Calculated properties

LAK predicts that trigonal InGa2B3As6 (No. 156) has a theoretical electronic band gap of 0.00 eV.